Computed values

formula & space group & case & functional & remark & transition level above valence band (+2/+1) [eV] & transition level below conduction band (+2/+1) [eV] & transition level above valence band (+1/0) [eV] & transition level below conduction band (+1/0) [eV] \\
\hline
indium gallium zinc oxide & R3m, #160 & point defect Re$_{\mathrm{Ga}}$ & r²SCAN with HSE06 band edges & spin-orbit coupling matters here, and is left out; less sure for a partly filled d or f shell; the host's gap may be too narrow & 2.26 & 0.77 & 2.78 & 0.24 \\